Simulation summary

[HSE06@PBE] PbO, nanosheet, uniaxial strain of +3% in the sheet plane, transverse to the shortest primitive vector: electron affinity χ = 1.84 eV
[rVV10] Ge2C3 [No. 160]: calculated density = 5.199 g/cm^3, ⟨d_NN⟩ = 1.804 Å, cell length a = 2.922 Å, c = 46.97 Å, mean first-shell distance at the Ge site = 2.005 Å